Computed values

r2SCAN gives RhH [Fm-3m, No. 225] an interband ε2 (0.5 eV) of 43, an interband ε2 (0.75 eV) of 34, an interband ε2 (1 eV) of 29, an interband ε2 (1.25 eV) of 24, an interband ε2 (1.5 eV) of 22 and an interband ε2 (2 eV) of 18.

r²SCAN+rVV10 gives Cs4AgAuAs2 [C2/m, No. 12] an electron mass (at 6° from [101]) of 0.34 m_e, an electron mass (at 19° from [10−1]) of 0.36 m_e and an electron mass (along b) of 0.53 m_e.

r2SCAN predicts that In6ReO12 [R-3, No. 148] has a density of 7.57 g/cm³.

r2SCAN gives Ca7Pd3 [P63mc] a field gradient Vzz (Pd) of 4.17 ×10²¹ V/m², a field gradient's asymmetry (Pd) of 0.13, a quadrupole coupling size (Pd) of 66.5 MHz and a highest NQR line (Pd) of 19.9 MHz.

r2SCAN predicts that the 121Sb Mössbauer spectrum of BiTiSbO6 [P312, No. 149] has an isomer shift against InSb (Sb) of 8.06 mm/s, a quadrupole coupling (Sb) of -1.23 mm/s, a field gradient Vzz (Sb) of 2.80 ×10²¹ V/m² and a field gradient's asymmetry (Sb) of 0.00.

r²SCAN+rVV10 gives Fr2K2OI2 [I4/mmm, No. 139] a mean electron effective mass of 0.33 electron masses.

r2SCAN predicts that NpIn3 [Pm-3m, No. 221] has an absorption of a small sphere in water (400 to 700 nm) of 15 μm²/μm³ and an absorption of a small sphere in water (700 to 1350 nm) of 3.7 μm²/μm³.

r²SCAN+rVV10 predicts that K2VP2S7 [C2/m, No. 12] has a hole mass (along b) of 4.6 m_e and a hole mass (along c) of 8.0 m_e.